Be1 F5 Rb3 in P-43m by PBE -> formation energy -2.94 eV/atom